Calculated properties

With DFT (r2SCAN), we obtain for Li$_2$PbRh$_2$O$_6$ (space group C2/m, no. 12) an E$_{form}$ of -1.30 eV per atom.

With r2SCAN+U, we obtain for Fe2PaWO8 (space group I-4m2) an average Bader volume per Fe atom of 11.1 Å3, an average Bader volume per Pa atom of 15.1 Å3, an average Bader volume per W atom of 8.3 Å3 and an average Bader volume per O atom of 12.6 Å3.

Calculations on Ta$_3$CS$_3$ (space group P2$_1$/m, no. 11) with DFT (r2SCAN) yield an ε″ (interband, 0.5 eV) of 15, an ε″ (interband, 0.75 eV) of 12, an ε″ (interband, 1 eV) of 13, an ε″ (interband, 1.25 eV) of 16, an ε″ (interband, 1.5 eV) of 13 and an ε″ (interband, 2 eV) of 19.

With DFT (r2SCAN), we obtain for LiSrLaS$_3$ (space group Pnma, no. 62) a density-of-states mass of conduction electrons of 0.92 mₑ, an electron effective density of states (Nc) at 300 K of 2.2e+19 cm⁻³, an energy of the next conduction band above the lowest one of 0.36 eV, an effective mass of holes of 1.3 mₑ, a hole density-of-states effective mass of 1.7 mₑ and a valence-band effective DOS at 300 K of 5.3e+19 cm⁻³.

Calculations on Lu$_2$NCl$_3$ (space group C2/m, no. 12) with r2SCAN+rVV10 yield an electron effective mass m* of 1.30 mₑ.

Calculations on C17H17ClN2O2 (space group Pc) with r2SCAN+rVV10 yield a ΔE$_{hull}$ of 260 meV atom⁻¹, a cohesive energy of 4.91 eV per atom and a volumetric mass density of 1.45 g/cm3.

Calculations on ReSbO2F8 (space group P21/c) with r2SCAN+rVV10 shifted to the HSE06 gap yield an absorption threshold for vertical transitions at α = 1 μm⁻¹ of 5.65 eV, a calculated absorption edge offset above E$_g$ of 0.02 eV, an absorption threshold for vertical transitions at α = 10 μm⁻¹ of 5.78 eV, a direct absorption coefficient at 589 nm of 0.00 per μm and an ideal solar cell efficiency η (thickness L = 0.5 μm, direct absorption) of 0.0 %.

With r2SCAN+rVV10, we obtain for CdAsBr (space group P2$_1$/m, no. 11) an electron effective mass m* of 0.26 mₑ.

With DFT (r2SCAN), we obtain for VRhZn (space group P4/nmm, no. 129) an average Bader volume per V atom of 10.7 Å3, an average Bader volume per Rh atom of 17.3 Å3 and an average Bader volume per Zn atom of 12.2 Å3.

Calculations on dhcp yttrium with DFT (r2SCAN) yield an energy width ΔE of the hyperbolic window of 0.00 eV and a mean imaginary part of the interband dielectric function from 800 to 2500 nm of 29.

With hybrid DFT (HSE06), we obtain for SrPtOsO$_6$ (space group P312, no. 149) a calculated smallest direct gap of 1.43 eV.

With r2SCAN+rVV10 shifted to the HSE06 gap, we obtain for C$_4$H$_8$ClN$_3$O (space group P2$_1$/c, no. 14) a static index of refraction (electronic only) of 1.66, an optical dielectric constant of 2.76, a refractive index at a wavelength of 589 nm of 1.68, an optical anisotropy Δn in the long-wavelength limit of 0.225, a birefringence at 589 nm of 0.242 and an Abbe number of 42.